First-principles data

formula  system  functional  remark  change in adsorption energy from the clean surface (positive if weaker) [eV]
H2O adsorbate on Ru(0001) precovered with ethylcyclopentadienyl at an areal density of 1.9 nm⁻²  surface cell area 1.59 nm²  RPBE//rev-vdW-DF2  the same calculation in rev-vdW-DF2 missed its lab check on clean surfaces; the clean surface's cell may differ in width  0.34
(CH3)3CN on O/Mo(110) at an O precoverage of 9.1 atoms/nm²  surface cell area 1.75 nm²  optB88-vdW//rev-vdW-DF2  the same calculation in rev-vdW-DF2 missed its lab check on clean surfaces; the clean surface's cell may differ in width  0.35
Ir(MeCp)(chd) adsorbed on Ir(111) precovered with 1.2 (MeCp) per nm²  1.61 nm² cell, chd: 1,3-cyclohexadiene  r2SCAN+rVV10//rev-vdW-DF2  the same calculation in rev-vdW-DF2 missed its lab check on clean surfaces; it binds differently on the clean surface  0.48